According to HSEsol, ScGeTe [P4/nmm] has a computed band gap of 0.0 eV. At the r²SCAN+SOC level, the (10-10) surface of ZrAuIn [P-62m] (6.2 Å film) shows a computed band gap of 0.0 eV. According to HSE06, a (001) thin film of YS (yttrium sulfide) (around 11 angstroms thick, outermost yttrium swapped out for manganese) has a computed band gap of 0.0 eV. According to GGA-PBEsol, the Ta-Mo compound TaMo₆ [I4/mmm] has a computed band gap of 0.0 eV. According to r²SCAN, Cs3KAc4Cl16 [R-3m] has a computed band gap of 4.2 eV. According to HSE06, La2CoSi [R3m] has a computed band gap of 0.0 eV. According to evGW0@r²SCAN, Li₄SnO₄ (lithium tin oxide) [Cmcm] has a computed band gap of 5.5 eV. At the GGA-PBEsol level, the (112̄0) face of Hf₂S (hafnium sulfide) [P6₃/mmc] (film 10.0 angstroms in thickness) shows a computed band gap of 0.0 eV. According to HSE06, MgCdSe2 [Cm] has a computed band gap of 2.4 eV. According to PBEsol+DMFT, the V-Cr-Pt compound V₃CrPt₄ [I4/mmm] has a computed band gap of 0.0 eV. According to vdW-DF3-opt2, the (010) face of Sr₂PdNiAs₄ (strontium palladium nickel arsenide) [Amm2] (film 11.1 angstroms in thickness) has a computed band gap of 0.0 eV. According to HSE06, Cs2K2OsO4 [C2/m] has a computed band gap of 1.9 eV. According to HISS, the (001) face of Mo-Al compound MoAl₂ [Cmcm] (film 11.0 angstroms in thickness) has a computed band gap of 0.0 eV. Experiment gives bulk MoAl2 (phase not stated) a band gap of 0 eV (metallic, no gap). At the LAK level, Sn₂Pb₂S₃Se (101̄0) [R3̄m] (film 6.0 angstroms in thickness) shows a computed band gap of 0.0 eV. According to optB86b-vdW+U+SOC, the (010) surface of Na2UO3 [C2/m] (5.1 Å film) (remark: doubtful: so small a gap may close between the k-points) has a computed band gap of 0.0 eV. According to HSE06, a (311) thin film of Ag (thickness: approx. 10 Å) has a computed band gap of 0.0 eV. At the HISS level, CuZr₄C₂N (112̄0) [R3̄m] (film 8.2 angstroms in thickness) shows a computed band gap of 0.0 eV. At the vdW-DF3-opt1 level, the (11-20) surface of Al2AsSb [P3m1] (10.4 Å film) shows a computed band gap of 1.1 eV. According to r²SCAN+rVV10+SOC, the (112̄0) face of NiTe (nickel telluride) [R3m] (film 20.7 angstroms in thickness) has a computed band gap of 0.0 eV. According to HSE06, Cu₂Ba₂TeSe₂ [P1̄] (remark: doubtful: a reported test of magnetic order or of stability may not show what is said of it) has a computed band gap of 1.3 eV. At the HISS level, the Mn-Fe compound Mn₃Fe₄ [C2/m] shows a computed band gap of 0.0 eV. At the HSEsol level, the (101̄1) face of Ta-V compound Ta₆V₇ [R3̄m] (film 12.8 angstroms in thickness) shows a computed band gap of 0.0 eV. At the HSE06 level, the (10-10) surface of RhPdAs [P-62m] (11.1 Å film) shows a computed band gap of 0.0 eV. According to HSEsol, the (100) face of Ni-In compound NiIn₃ [P4₂/mnm] (film 16.9 angstroms in thickness) has a computed band gap of 0.0 eV. At the PBEsol+DMFT level, the (100) face of Co-Ag-Cu compound CoAg₃Cu₂ [C2/m] (film 4.1 angstroms in thickness) shows a computed band gap of 0.0 eV. At the HSE06 level, orthorhombic GdF₃ (010) (film 7.0 angstroms in thickness) shows a computed band gap of 8.9 eV. Experimentally, GdF3 (Pnma) has a band gap of 11.0 eV (film). According to HSE06, the (101̄0) face of Nb-Au compound NbAu₂ [P6/mmm] (film 12.0 angstroms in thickness) has a computed band gap of 0.0 eV. At the GGA-PBEsol level, the (010) face of Sr-Pb compound Sr₂Pb [Pnma] (film 10.9 angstroms in thickness) shows a computed band gap of 0.0 eV. At the HSE06 level, the (110) face of Fe-Rh-Pd-Zn compound FeRhPdZn [F4̄3m] (film 6.3 angstroms in thickness) shows a computed band gap of 0.0 eV. According to HSE06, the Ta-Cu-Pd compound Ta₁₀CuPd [P1̄] has a computed band gap of 0.0 eV. At the HISS level, the Pd-Au-Sn compound Pd₄AuSn [C2/m] shows a computed band gap of 0.0 eV. At the BEEF-vdW level, ordered Cd₀.₈Zn₀.₂S (010) [Imm2] (film 10.2 angstroms in thickness) shows a computed band gap of 1.7 eV.